{"formula": "heavily Bi-doped Si3Ge (P-4m2) with 3.12% substitution on the Ge sublattice (3.8×10²⁰ cm⁻³)", "case": "ordered alloy, periodic array of neutral dopants, at the undoped r2SCAN lattice, no spin-orbit coupling", "xc": "LAK on r²SCAN geometries", "remark": "the same calculation in HSE06 missed its lab check; the Fermi level is uncertain; the sampled k-points may miss some valleys", "EF relative to the VB edge [eV]": 1.090}
{"formula": "cubic SrTiO3 (Pm-3m) with Nb on 3.7% of the Ti sites (6.2×10²⁰ cm⁻³)", "case": "periodic array of neutral dopants, at the undoped r2SCAN lattice, no spin-orbit coupling", "xc": "TASK on r²SCAN geometries", "remark": "the same calculation in HSE06 missed its lab check; forms that distort the whole host were lower", "EF relative to the VB edge [eV]": 2.874, "electron optical effective mass [mₑ]": 0.726, "bare free-carrier plasmon energy [eV]": 1.09}
{"formula": "BP (F-43m) with Ge on 3.12% of the B sites (1.3×10²¹ cm⁻³)", "case": "periodic array of neutral dopants, at the undoped r2SCAN lattice, no spin-orbit coupling", "xc": "LAK on r²SCAN geometries", "remark": "the same calculation in HSE06 missed its lab check", "EF relative to the VB edge [eV]": 1.939, "electron optical effective mass [mₑ]": 0.414, "bare free-carrier plasmon energy [eV]": 2.11}
{"formula": "InGaZnO4 (R3m) with [W_Zn] = 4.9×10²⁰ cm⁻³ (4% of all Zn sites)", "case": "crystal with Ga and Zn in separate layers, periodic array of neutral dopants, at the undoped r2SCAN lattice, site symmetry 3m, no spin-orbit coupling", "xc": "LAK on r²SCAN geometries", "remark": "the same calculation in HSE06 missed its lab check", "EF relative to the VB edge [eV]": 3.069, "shift of the absorption edge to higher energy [eV]": 1.101, "electron optical effective mass [mₑ]": 0.414, "bare free-carrier plasmon energy [eV]": 1.81}
{"formula": "P6₃mc phase of GaN with 1.39% of its nitrogen atoms replaced by chlorine (6.1×10²⁰ cm⁻³)", "case": "periodic array of neutral dopants, at the undoped r2SCAN lattice, no spin-orbit coupling", "xc": "TASK on r²SCAN geometries", "remark": "the same calculation in HSE06 missed its lab check", "EF relative to the VB edge [eV]": 4.253, "shift of the absorption edge to higher energy [eV]": 1.462, "electron optical effective mass [mₑ]": 0.449, "bare free-carrier plasmon energy [eV]": 1.94}
{"formula": "substitutionally Si-doped MgZnO2 (Pmc21, 6.25% of Mg sites, 1.3×10²¹ cm⁻³)", "case": "ordered alloy, periodic array of neutral dopants, at the undoped r2SCAN lattice, no spin-orbit coupling", "xc": "LAK on r²SCAN geometries", "remark": "the same calculation in HSE06 missed its lab check", "EF relative to the VB edge [eV]": 4.244, "shift of the absorption edge to higher energy [eV]": 1.416, "electron optical effective mass [mₑ]": 0.610, "bare free-carrier plasmon energy [eV]": 2.45}
{"formula": "W-substituted rutile GeO2 (P42/mnm) ([W] = 7.5×10²⁰ cm⁻³, 2.08% of Ge sites)", "case": "periodic array of neutral dopants, at the undoped r2SCAN lattice, site symmetry mmm, no spin-orbit coupling", "xc": "r2SCAN", "remark": "the same calculation in HSE06 missed its lab check; another form is close in energy, and other methods may prefer it; dopant states pin the Fermi level, so the carrier count is an estimate", "EF relative to the VB edge [eV]": 2.792, "shift of the absorption edge to higher energy [eV]": 0.377}
{"formula": "Br-doped ZnSe (F-43m, 3.4×10²⁰ cm⁻³, 1.56% of Se sites substituted)", "case": "periodic array of neutral dopants, at the undoped r2SCAN lattice, no spin-orbit coupling", "xc": "LAK on r²SCAN geometries", "remark": "the same calculation in HSE06 missed its lab check", "EF relative to the VB edge [eV]": 3.095, "shift of the absorption edge to higher energy [eV]": 0.847, "electron optical effective mass [mₑ]": 0.316, "bare free-carrier plasmon energy [eV]": 1.22}
{"formula": "heavily Si-doped GaAlAs2 (P-4m2) with 6.25% substitution on the Al sublattice (6.8×10²⁰ cm⁻³)", "case": "ordered alloy, periodic array of neutral dopants, at the undoped r2SCAN lattice, no spin-orbit coupling", "xc": "HSE06 on r²SCAN geometries", "remark": "this method missed its lab check; the sampled k-points may miss some valleys", "EF relative to the VB edge [eV]": 2.182, "shift of the absorption edge to higher energy [eV]": 0.315, "electron optical effective mass [mₑ]": 0.329, "bare free-carrier plasmon energy [eV]": 1.69}
{"formula": "BAs (space group F-43m) doped with Si to 2.3×10²¹ cm⁻³ (6.25% substitution of B)", "case": "periodic array of neutral dopants, at the undoped r2SCAN lattice, no spin-orbit coupling", "xc": "HSE06 on r²SCAN geometries", "remark": "this method missed its lab check; the Fermi level is uncertain", "EF relative to the VB edge [eV]": 2.113}
{"formula": "cubic BN (F-43m) doped with S on 1.56% of the N sites (1.3×10²¹ cm⁻³)", "case": "periodic array of neutral dopants, at the undoped r2SCAN lattice, no spin-orbit coupling", "xc": "HSE06 on r²SCAN geometries", "remark": "this method missed its lab check", "EF relative to the VB edge [eV]": 6.075, "electron optical effective mass [mₑ]": 0.409, "bare free-carrier plasmon energy [eV]": 2.12}
{"formula": "Br-substituted InGaZnO4 (R3m, 6.25% of the O sublattice, 3.1×10²¹ cm⁻³)", "case": "crystal with Ga and Zn in separate layers, periodic array of neutral dopants, site beside 1 Ga and 3 Zn, at the undoped r2SCAN lattice, site symmetry 3m, no spin-orbit coupling", "xc": "TASK on r²SCAN geometries", "remark": "the same calculation in HSE06 missed its lab check; the structure may be peculiar to so small a cell; the Fermi level is uncertain", "EF relative to the VB edge [eV]": 4.356, "shift of the absorption edge to higher energy [eV]": 1.694}
{"formula": "GaP (F-43m) with Sn on 3.12% of the Ga sites (7.7×10²⁰ cm⁻³)", "case": "periodic array of neutral dopants, at the undoped r2SCAN lattice, no spin-orbit coupling", "xc": "TASK on r²SCAN geometries", "remark": "the same calculation in HSE06 missed its lab check; the sampled k-points may miss some valleys", "EF relative to the VB edge [eV]": 2.501, "electron optical effective mass [mₑ]": 0.452, "bare free-carrier plasmon energy [eV]": 1.53}
{"formula": "Ge-substituted InGaZnO4 (R3m, 11.1% of the Zn sublattice, 1.4×10²¹ cm⁻³)", "case": "crystal with Ga and Zn in separate layers, periodic array of neutral dopants, at the undoped r2SCAN lattice, site symmetry m, no spin-orbit coupling", "xc": "LAK on r²SCAN geometries", "remark": "the same calculation in HSE06 missed its lab check", "EF relative to the VB edge [eV]": 3.816, "shift of the absorption edge to higher energy [eV]": 1.841, "electron optical effective mass [mₑ]": 0.601, "bare free-carrier plasmon energy [eV]": 2.50}
{"formula": "GaSb (space group F-43m) doped with Si to 1.1×10²¹ cm⁻³ (6.25% substitution of Ga)", "case": "periodic array of neutral dopants, at the undoped r2SCAN+rVV10 lattice, no spin-orbit coupling", "xc": "TASK on r²SCAN geometries", "remark": "the same calculation in HSE06 missed its lab check; the sampled k-points may miss some valleys", "EF relative to the VB edge [eV]": 1.511, "shift of the absorption edge to higher energy [eV]": 0.696, "electron optical effective mass [mₑ]": 0.205, "bare free-carrier plasmon energy [eV]": 2.72}
{"formula": "Zr-doped InP (F-43m, 6.1×10²⁰ cm⁻³, 3.12% of In sites substituted)", "case": "periodic array of neutral dopants, at the undoped r2SCAN+rVV10 lattice, site symmetry -42m, no spin-orbit coupling", "xc": "r2SCAN", "remark": "the same calculation in HSE06 missed its lab check; another form is close in energy, and other methods may prefer it; the band is ill-defined at some k-points; dopant states pin the Fermi level, so the carrier count is an estimate", "EF relative to the VB edge [eV]": 1.413, "shift of the absorption edge to higher energy [eV]": 0.345}